First-principles data

crystal & space group & case & method & theoretical direct band gap [eV] \\
\hline
NbRhGe & F-43m, cubic & uniaxially strained by +0.5% along [110] & revM11 & 6.338 \\